With r²SCAN, we obtain for Ta2Nb9 (space group #12) a shortest interatomic contact of 2.831 Å. With r²SCAN, we obtain for Au6Ag2In (space group C2/m) a shortest interatomic contact of 2.854 Å. With r²SCAN, we obtain for Au2CuSn4 (space group #12) a shortest interatomic contact of 2.680 Å. With r²SCAN, we obtain for PbTiO3 (space group #12) a shortest interatomic contact of 1.816 Å. Calculations on AgBO2 (space group C2/c) with HSE yield a shortest interatomic contact of 1.472 Å. Calculations on PdAu6In2 (space group #12) with r²SCAN yield a shortest interatomic contact of 2.834 Å. Calculations on RbHS (space group P21/m) with HSE yield a shortest interatomic contact of 1.344 Å. With r²SCAN, we obtain for TaW4Mo (space group #11) a shortest interatomic contact of 2.710 Å. Calculations on Ga3P2As (space group #9) with HSE yield a shortest interatomic contact of 2.364 Å. With HSE, we obtain for AgCdInS3 (space group Cm) a shortest interatomic contact of 2.424 Å. Calculations on BaCoTe2O8 (space group #12) with r²SCAN yield a shortest interatomic contact of 1.824 Å. With r²SCAN, we obtain for YC (space group C2/m) a shortest interatomic contact of 1.439 Å.